Calculated properties

- amorphous InGaZnO$_4$ generated with a cooling rate of 3 K/ps, O atom (bonded to 2 In and 2 Ga at 1.85 to 2.39 Å), pristine, quenched model 3: r2SCAN with semicore states (remark: such values missed their lab check; a learned potential made the glass; the sign means little, as η is near 1) C_Q (e²qQ/h) of ¹⁷O 3.17 MHz